When arsenic-site chlorine (ClAs) in zinc-blende AlAs in F$\bar{4}$3m (charge state +2) is calculated with DFT-PBEsol (remark: rough, as an atom is too loosely held to be harmonic), the stretching force constant between Cl and Al (the nearest Al) is -0.4 eV/Å² and the stretching force constant between Cl and Al (the 2nd to 4th nearest Al) is -0.7 eV/Å².